DFT results

half-Heusler ScPtSb, (100)-oriented surface | the study of a molecule's splitting in DFT (r2SCAN, on a path from the gas that only a learned potential relaxed) (remark: on (100)) | dissociative adsorption barrier of gas-phase H2 (r2SCAN): 0 eV
orthorhombic YbRhGaGe (Pnma), (001)-oriented surface | r2SCAN meta-GGA (remark: on (001), nearest to Ga and Yb) | dissociative adsorption barrier of gas-phase H2 (r2SCAN): 0.08 eV | ΔE‡_diss(H2*, r²SCAN): 0.24 eV | transition-state energy E_TS for dissociative adsorption of H2 (r²SCAN): 0.08 eV
orthorhombic Ni2Mn2Th5N9 (Immm), (001)-oriented surface | r2SCAN meta-GGA (remark: on (001), next to N and Th) | dissociative adsorption barrier of gas-phase H2 (r2SCAN): 0.14 eV | ΔE‡_diss(H2*, r²SCAN): 0.21 eV | transition-state energy E_TS for dissociative adsorption of H2 (r²SCAN): 0.14 eV | r2SCAN dissociative adsorption energy of H2 (adjacent fragments): -0.33 eV
Ba5W4O15 (P-3m1), (0001) surface | r2SCAN meta-GGA (remark: on (0001), next to Ba and O) | dissociative adsorption barrier of gas-phase H2 (r2SCAN): 2.99 eV | ΔE‡_diss(H2*, r²SCAN): 3.06 eV | transition-state energy E_TS for dissociative adsorption of H2 (r²SCAN): 2.99 eV
monoclinic Rh2SnTe (P21/c), (100)-oriented surface | r2SCAN meta-GGA (remark: on the second side of (100), nearest to Rh) | dissociative adsorption barrier of gas-phase H2 (r2SCAN): 0.02 eV
Hf6Pb4B3 (R-3m), (0001) surface | r2SCAN meta-GGA (remark: on (0001), next to Pb) | dissociative adsorption barrier of gas-phase H2 (r2SCAN): 1.02 eV | transition-state energy E_TS for dissociative adsorption of H2 (r²SCAN): 1.02 eV | r2SCAN dissociative adsorption energy of H2 (adjacent fragments): 0.47 eV
monoclinic N3S4O2F (P21/c), (10-2)-oriented surface | r2SCAN meta-GGA (remark: on (10−2), next to S) | dissociative adsorption barrier of gas-phase H2 (r2SCAN): 1.3 eV | transition-state energy E_TS for dissociative adsorption of H2 (r²SCAN): 1.30 eV
cubic SnSe2 (Fd-3m), (100)-oriented surface | r2SCAN meta-GGA (remark: on (100), next to Se) | dissociative adsorption barrier of gas-phase H2 (r2SCAN): 1.02 eV | transition-state energy E_TS for dissociative adsorption of H2 (r²SCAN): 1.02 eV | r2SCAN dissociative adsorption energy of H2 (adjacent fragments): 0.50 eV